r2SCAN meta-GGA run on antimony(III) sulfide, two-dimensional crystal finished: mean electron mass = 0.22 m_e
WC run on Fe3InC (Pm-3m, #221), Al replacing In, x_Al = 25% finished: density of states within about 0.4 eV of the Fermi level = 0.991 states/eV per atom, spin polarisation near the Fermi level = -38.74 %, net spin moment of the cell = 12.16 μB, largest spin moment on one atom = 1.071 μB
DFT (PBE) run on Ti2MnCo(110) surface (P4/mmm, #123), slab thickness = 4.2 Å finished: net moment = 0.38 μB/atom
RPBE run on TaNbSe3(010) surface (P21/m, #11), slab thickness = 5.2 Å (remark: doubtful: it includes the strain energy of another functional's geometry) finished: surface energy = 0.48 J/m2
DFT (PBEsol) run on PdRu3 (Pm-3m), (111) surface, 4.4 Å film finished: surface energy = 2.29 J/m2
DFT (PBE) run on zinc tin diphosphide (P-4m2, #115) finished: calculated widest gap near the Fermi level = 0.446 eV, calculated gap between filled and empty levels = 0.446 eV; vs expt.: ZnSnP2 (chalcopyrite, I-42d): band gap = 1.45 eV (300 K, direct, undoped)
PBE+D3(BJ) run on BiSbSe3 (R3m), sheet, 1 layer finished: mean distance to the nearest neighbour = 2.857 Å, height between the outermost atoms = 6.973 Å, lattice constant a = 4.058 Å
PW91 run on TiWAl6(010) surface (C2/m, #12), slab thickness = 9.5 Å (remark: doubtful: it includes the strain energy of another functional's geometry) finished: surface energy = 1.84 J/m2
PET-OMat-S (machine-learned potential) run on SnSi13 (R3, #146), B replacing Si (site 4 of 5), site fraction 1/26 finished: substitution energy = 0.43 eV
SevenNet-l3i5 (machine-learned potential) run on carborundum (P3m1, #156), B replacing C (site 4 of 5), site fraction 1/20 finished: substitution energy = 1.70 eV
DFT (PBE) run on Ge7C (P-43m, #215) finished: bulk modulus = 72 GPa
PBE+D3(BJ) run on 2H-WSSe (P63mc), sheet, 3 layers finished: mean distance to the nearest neighbour = 2.453 Å, height between the outermost atoms = 15.77 Å, mean spacing of the layers = 6.251 Å
DFT (PBE) run on HfPtSi2(100) surface (Pmn21, #31), slab thickness = 8.2 Å finished: density of states within about 0.2 eV of the Fermi level = 0.390 states/eV per atom
DFT (PBEsol) run on Cd3ZnTe4(010) surface (Cm, #8), slab thickness = 11.3 Å finished: electron affinity = 3.75 eV
HSE06 hybrid DFT run on Zn2AsBr(11-20) surface (R3m, #160), slab thickness = 4.1 Å finished: calculated smallest direct gap = 3.622 eV
TPSS run on SiGe5N8 (Pm), Sb substituting for Ge (site 2 of 5), 20% Sb finished: calculated widest gap near the Fermi level = 0.485 eV, calculated gap between filled and empty levels = 0.000 eV
WC run on BaPtSb (P-6m2, #187), neutral native Sb interstitial, 24 atoms per supercell, pure elements as reference (remark: doubtful: it includes the strain energy of another functional's geometry) finished: defect formation energy = 0.95 eV
revPBE run on GaIn3O6 (R3, #146), neutral vacant In site (site 1 of 3), 40 atoms per supercell, pure elements as reference (remark: doubtful: it includes the strain energy of another functional's geometry) finished: defect formation energy = 7.90 eV
DFT (PBE) run on Li2RhPtGa4 (R-3m, #166), neutral vacant Li site, 32 atoms/cell finished: mean outward shift of the defect site's first shell of neighbours = -0.117 Å, largest shift of a host atom = 0.164 Å
r2SCAN meta-GGA run on Pb3SnGe2P6 (P31m, #157) (remark: doubtful: it includes the strain energy of another functional's geometry) finished: energy of formation = 0.05 eV/atom
r2SCAN meta-GGA run on silver aluminum ditelluride (I-42d, #122), Ge replacing Al, site fraction 1/10 finished: lattice constant a = 6.381 Å, lattice constant c = 12.16 Å, mean distance from the doped site to its 4 nearest neighbours = 2.757 Å, change in volume per atom = 0.717 %
WC run on B20 PtAl(001) surface (P213, #198), slab thickness = 7.4 Å finished: work function = 4.65 eV
r2SCAN meta-GGA run on TaNbP2 (Cm, #8) finished: density of states within about 0.4 eV of the Fermi level = 0.188 states/eV per atom
vdW-DF2 run on B2 NiMn(110) surface, slab thickness = 8.1 Å finished: work function = 4.39 eV